First-principles data

At the rev-vdW-DF2 level, Ga substituting for Al (site 2 of 5) in WCrAl10 [P312] (1 in 30) shows a density of states within about 0.4 eV of the Fermi level of 0.256 states/eV per atom.

According to r2SCAN meta-GGA, a (101̄0)-oriented surface of WAl₅ [P6₃22, #182] (thickness t = 4.2 Å) has a density of states within about 0.2 eV of the Fermi level of 0.656 states/eV per atom.

According to LDA+U, ordered Zr₀.₅Ti₀.₅GeO₄ [Immm, #71] (remark: doubtful: it includes the strain energy of another functional's geometry) has an energy of mixing from TiGeO4 and ZrGeO4 in the Cmmm structure of 6.514 meV/atom.

According to PBEsol+D3(BJ), ordered In₀.₇₅Ga₀.₂₅Se [Cm, #8] has a theoretical band gap of 0.24 eV.

At the DFT (PBE) level, a P-on-Se substitution (P_Se) (next to 3 Sb) in a sheet of InSbSe₃ (8.33% P substitution) (remark: doubtful) shows a work function of 5.60 eV.

At the HSE06@PBE level, a sheet of Hf2ZrS4Te2 [C2/m] (1 layer) shows an electron affinity of 4.60 eV.

At the DFT (PBE) level, ordered GaP₀.₇₅As₀.₂₅ [Amm2, #38] shows a lattice constant a of 3.935 Å, a lattice constant b of 7.870 Å and a lattice constant c of 11.12 Å.

According to DFT-LDA, the (11-20) surface of InAlAsSb [P3m1] (13.0 Å film) has an ionization energy of 4.97 eV.